Calculated properties

Calculations on intermetallic Nb<sub>7</sub>Ru (I4/mmm) with DFT (r2SCAN) yield an elastic constant C33 of 296.8 GPa, an elastic constant C44 of 46.02 GPa, a Poisson's ratio (Hill average) of 0.358, a longitudinal speed of sound in a polycrystal of 5.525 km/s, a transverse speed of sound in a polycrystal of 2.599 km/s and an elastic Debye temperature of 336.7 K.
With DFT (PBEsol), we obtain for Na<sub>2</sub>K<sub>2</sub>PoTe (P4/nmm) an elastic constant C33 of 28.11 GPa, an elastic constant C44 of 8.61 GPa, a Poisson's ratio (Hill average) of 0.270, a longitudinal speed of sound in a polycrystal of 2.853 km/s, a transverse speed of sound in a polycrystal of 1.601 km/s and an elastic Debye temperature of 161.8 K.
With DFT (PBEsol), we obtain for intermetallic AgTl<sub>5</sub> (P4/mmm) an elastic constant C33 of 46.05 GPa, an elastic constant C44 of 9.95 GPa, a Poisson's ratio (Hill average) of 0.438, a longitudinal speed of sound in a polycrystal of 1.992 km/s, a transverse speed of sound in a polycrystal of 0.661 km/s and an elastic Debye temperature of 75.32 K.
With DFT (r2SCAN), we obtain for magnesium cadmium zinc selenide (MgCdZn<sub>4</sub>Se<sub>6</sub>) (P3m1) an elastic constant C33 of 114.2 GPa, an elastic constant C44 of 19.16 GPa, a Poisson's ratio (Hill average) of 0.325, a longitudinal speed of sound in a polycrystal of 4.257 km/s, a transverse speed of sound in a polycrystal of 2.169 km/s and an elastic Debye temperature of 250.2 K.
Calculations on La2GeBr2 (P-3m1) with vdW-DF-C09 yield an elastic constant C33 of 31.84 GPa, an elastic constant C44 of 16.89 GPa and a Poisson's ratio (Hill average) of 0.274.
Calculations on NbTaAl (P63/mmc) with DFT (PBEsol) yield an elastic constant C33 of 383.4 GPa, an elastic constant C44 of 50.45 GPa, a Poisson's ratio (Hill average) of 0.333, a longitudinal speed of sound in a polycrystal of 5.178 km/s, a transverse speed of sound in a polycrystal of 2.591 km/s and an elastic Debye temperature of 338.1 K.
With hybrid DFT (HSE06), we obtain for beta-MoGe2 (I4/mmm) an elastic constant C33 of 397.8 GPa, an elastic constant C44 of 173.3 GPa, a Poisson's ratio (Hill average) of 0.170, a longitudinal speed of sound in a polycrystal of 6.667 km/s, a transverse speed of sound in a polycrystal of 4.204 km/s and an elastic Debye temperature of 560.5 K.
With hybrid DFT (HSE06), we obtain for Ta4Ir (I4/m) an elastic constant C33 of 348.6 GPa, an elastic constant C44 of 78.82 GPa, a Poisson's ratio (Hill average) of 0.343, a longitudinal speed of sound in a polycrystal of 4.478 km/s, a transverse speed of sound in a polycrystal of 2.189 km/s and an elastic Debye temperature of 284.4 K.
With DFT (PBEsol), we obtain for intermetallic TaNi<sub>4</sub>Al<sub>3</sub> (P4/mmm) an elastic constant C33 of 230.3 GPa, an elastic constant C44 of 129.9 GPa, a Poisson's ratio (Hill average) of 0.331, a longitudinal speed of sound in a polycrystal of 5.791 km/s, a transverse speed of sound in a polycrystal of 2.913 km/s and an elastic Debye temperature of 422.1 K.
Calculations on calcium magnesium gold nitride (Ca<sub>2</sub>MgAuN) (P4/mmm) (using the Ca<sub>2</sub>MgZnN cell parameters) with hybrid DFT (HSE06) yield an elastic constant C33 of 116.7 GPa, an elastic constant C44 of 25.54 GPa, a Poisson's ratio (Hill average) of 0.272, a longitudinal speed of sound in a polycrystal of 4.359 km/s, a transverse speed of sound in a polycrystal of 2.442 km/s and an elastic Debye temperature of 294.6 K.
With DFT (PBEsol), we obtain for intermetallic SrScPt<sub>2</sub>Ga<sub>2</sub> (P-3m1) an elastic constant C33 of 98.41 GPa, an elastic constant C44 of 21.20 GPa, a Poisson's ratio (Hill average) of 0.344, a longitudinal speed of sound in a polycrystal of 3.731 km/s, a transverse speed of sound in a polycrystal of 1.820 km/s and an elastic Debye temperature of 223.6 K.
Calculations on intermetallic RuCu<sub>5</sub> (P4/mmm) with DFT (PBEsol) yield an elastic constant C33 of 226.2 GPa, an elastic constant C44 of 103.3 GPa, a Poisson's ratio (Hill average) of 0.349, a longitudinal speed of sound in a polycrystal of 5.302 km/s, a transverse speed of sound in a polycrystal of 2.555 km/s and an elastic Debye temperature of 376.3 K.